Computed values

r2SCAN run on Sc2HfB6 (space group P6/mmm), (10-10) surface, 18.8 Å film finished: DOS within ~0.2 eV of EF = 0.269 states/eV per atom
PBEsol run on ZnNi4, thin film exposing the (110) face, about 12 Å thick ({210} on the underlying cubic axes), with Co for the outermost Ni finished: DOS within ~0.2 eV of EF = 1.509 states/eV per atom, spin polarization ratio near the Fermi energy = -66.35 %, highest spin magnetic moment among all atomic sites = 1.851 μB
r2SCAN run on ScIBr (space group P21/m, No. 11), two-dimensional structure, 2 layers (remark: doubtful: the cells may differ in a second way, such as a distortion that only some of them made, so their differences needn't come from the stated change) finished: DOS within ~0.2 eV of EF = 0.723 states/eV per atom
MS1 run on ordered Hf0.5Ti0.5Ni(010) (space group P21/m, No. 11), 7.9 Å film finished: DOS within ~0.2 eV of EF = 0.846 states/eV per atom